Calculated properties

- ordered ZnTe0.75Se0.25 in R-3m, rhombohedral: HSE06+D3 average electron effective mass 0.20 m_e
- AlNbO4 in C2/c: HSE06 hybrid DFT (remark: doubtful) average electron effective mass 4.18 m_e